We ran r2SCAN+rVV10 on Al_4 adsorbed on NH-for-N substituted TiN(111) (the next N layer fully replaced by NH) (most stable flat-lying geometry) (remark: an idealized termination) and found that its shortest Al-Al distance within the cluster is 2.92 Å, its shortest distance to a surface N atom is 1.92 Å, its net Bader charge on the cluster is 6.02 e, its net Hirshfeld spin moment on the cluster is 0.0 μB and its adhesion energy against the free cluster frozen in this shape (positive if bound) is 8.32 eV.